| compound | space group | theory | lowest optical phonon frequency at Γ (imaginary shown as negative) [cm-1] |
|---|---|---|---|
| AgBiOTe | P4/nmm, tetragonal | DFT-PBEsol | 41.98 |
| InGa5Te5Se | Cm, monoclinic | MACE-MPA-0+D3(BJ) (machine-learned potential) | 35.03 |
| Ti2GaAl | Pmmm | DFT-PBE | 144.5 |
| Ta2Ga3 | P4/m, tetragonal | DFT-PBEsol | 89.55 |